Crystal, Space group, Case, Functional, Remark, Result
AlZnLa, "P4/nmm, No. 129", -, HSEsol, -, N(E) within ~0.4 eV of EF 0.633 states/eV per atom
InCoTiSe3, P21/m, -, AM05, -, N(E) within ~0.4 eV of EF 0.545 states/eV per atom; spin polarization near EF -22.57 %; maximum local spin moment 0.934 μ_B
In9Y2Ca, "P4/mmm, No. 123", "neutral Vac_In center (site 2 of 4), 24-atom simulation cell", HSEsol, doubtful, N(E) within ~0.4 eV of EF 0.419 states/eV per atom
Y5Ge3, "P6_3/mcm, No. 193", "Co_Ge center, 16.7% Co substitution", r²SCAN+SOC, -, N(E) within ~0.4 eV of EF 0.632 states/eV per atom
W17ZnN18, "R3m, No. 160", -, HSE06, "doubtful: the average over energy may be far from the value at the Fermi level itself, and can even change the other way", N(E) within ~0.4 eV of EF 0.359 states/eV per atom
Zn2AuY4Mg, "R-3m, No. 166", "neutral Vac_Mg center, 32-atom simulation cell", vdW-DF2, -, N(E) within ~0.4 eV of EF 0.945 states/eV per atom
Bi2Cs3, "C2/c, No. 15", -, PBEsol, -, N(E) within ~0.4 eV of EF 0.862 states/eV per atom
PuCo2, Fd-3m, -, LDA, doubtful, N(E) within ~0.4 eV of EF 2.337 states/eV per atom; spin polarization near EF 68.93 %; maximum local spin moment 4.346 μ_B
Ag12InSn3, P4/mmm, -, MS-PBEl, -, N(E) within ~0.4 eV of EF 0.318 states/eV per atom
GaRuY, "P-6m2, No. 187", "neutral Vac_Ru center, 36-atom simulation cell", rev-vdW-DF2, -, N(E) within ~0.4 eV of EF 0.759 states/eV per atom
Nb2SSe3, "P-6m2, No. 187", "neutral Vac_Se center (site 1 of 3), 36-atom simulation cell", vdW-DF-C09, -, N(E) within ~0.4 eV of EF 0.734 states/eV per atom
IrRu5Ti6, "Immm, No. 71", "Hf_Ti center (next to 2 Ir and 6 Ru), 1 in every 12 substituted", PBEsol, doubtful: it relaxed to a cell whose proportions differ from the given one's by over 8%, N(E) within ~0.4 eV of EF 0.506 states/eV per atom